Computed values

DD-PBE0 on HSE06 geometries predicts that a Ga monovacancy (VGa) in GaN (charge -2, spin 1/2, about Cs symmetry, nucleus: Ga with 4 N at 1.92 to 1.96 Å, 1.92 Å from the atom with the most spin, mean of 2 alike) (remark: the isotropic part lacks core polarization) has an isotropic ⁶⁹Ga hyperfine coupling a of -97.3 MHz and an axial ⁶⁹Ga hyperfine coupling b (A∥ = a + 2b) of 0.99 MHz.

DD-PBE0 on HSE06 geometries predicts that a Mg–vacancy defect pair (MgZn–VZn) in InGaZnO4 (P2/m) (Ga and Zn ordered in rows, charge -1, spin 1/2, about C1 symmetry, nucleus: Ga with 4 O at 1.82 to 1.89 Å, 2.39 Å from the atom with the most spin) (remark: this charge is never the stable one; the isotropic part lacks core polarization) has an isotropic ⁶⁹Ga hyperfine coupling a of -56.2 MHz and an axial ⁶⁹Ga hyperfine coupling b (A∥ = a + 2b) of 1.10 MHz.

DD-PBE0 on HSE06 geometries predicts that a substitutional Mg impurity at the Ga site (MgGa) in β-Ga2O3 (C2/m) (charge +1, spin 1, on the Ga site with 6 O at a mean 2.00 Å, about C1 symmetry, nucleus: Ga with 4 O at 1.82 to 1.90 Å, 4.3 Å from the atom with the most spin, mean of 2 alike) (remark: the isotropic part lacks core polarization) has an isotropic ⁶⁹Ga hyperfine coupling a of -20.8 MHz and an axial ⁶⁹Ga hyperfine coupling b (A∥ = a + 2b) of 0.34 MHz.